Computed values

## Hf2Ta3C5 (space group R-3m)
r²SCAN results
volume: 11.6 Å³ per atom

## MnCoAs4 (space group P2/m), biaxial ε_∥ = -2%, (001) plane
GGA-PBEsol results
volume: 14.5 Å³ per atom